Crystal  Space group  Case  Method  Remark  Result  measured
Na₄AgAlSn₂  C2/m  uniaxially strained by +2% along [001]  LDA  doubtful  electronic density of states near the Fermi level (within about 0.2 eV) 0.154 states/eV per atom  -
Ge₃Si  P3m1  -  CHGNet 0.3.0 (machine-learned potential)  -  mean atomic volume 23 Å³ per atom  -
CuAlPBr  -  two-dimensional crystal, under an in-plane biaxial strain of -1%  LDA  doubtful  electronic density of states near the Fermi level (within about 0.2 eV) 0.575 states/eV per atom  -
Ga₆AlN₇  C2/m  -  PBE  -  isotropic shear modulus μ (Hill approximation) 146.5 GPa; modulus of elasticity (Hill average) 358.4 GPa; ν_VRH 0.223; aggregate compressional wave velocity V_P 7.801 km s⁻¹; transverse acoustic velocity v_T in polycrystalline form 4.657 km s⁻¹  -
Ba2SrTi3O9  Cmmm  -2.4% uniaxial strain along [010]  PBE  -  strain energy 6.412 meV per atom; σ (uniaxial, tension positive) -6.794 GPa  -
NaAu₃Se₂  P-3m1  -  vdW-DF-cx  -  bulk modulus B_0 29 GPa  -
Ni₂AsSb  P-6m2  uniaxially strained by -1.5% along [11-20]  r2SCAN  -  mean atomic volume 16 Å³ per atom  -
NiSO₄  Cmcm  -  HSE06  -  largest local magnetic moment (spin contribution) 1.767 μ_B  ordered moment 2.1 μB (orthorhombic, for Ni, 4.2 K)
PbSe  -  two-dimensional crystal  PBE  -  calculated E_gap 1.3 eV  -
Zn2GeSiN4  Pc  -1.5% biaxial strain in the (010) plane  PBEsol  -  mean atomic volume 11 Å³ per atom  -
K₃MoCl₆  Fm-3m  -  HSE06@PBE  -  calculated E_gap 3.3 eV  -
ScGaN₂  R-3m  -  PBE0  -  calculated E_gap 2.6 eV  -